First-principles data

| formula | symmetry | theory | V/N [Å³ per atom] |
|---|---|---|---|
| CuAu-ordered In0.5Ga0.5Sb | - | r2SCAN+rVV10 | 31 |
| 2H-VSe2 | - | r2SCAN+rVV10 | 20 |
| Y4CuTeSe2 | P2/m | r2SCAN+rVV10 | 25 |
| monoclinic Ga3 Ni1 Y2 | Cm | r²SCAN | 19 |
| V3MnRh4 | Pmc21 | r²SCAN | 14 |
| rhombohedral Co3 Cr1 Ta2 | R-3m | r²SCAN | 13 |
| orthorhombic I2 In1 Tl1 | Amm2 | r2SCAN+rVV10 | 37 |
| CaFeP2O7 | P21/c | r2SCAN+U | 12 |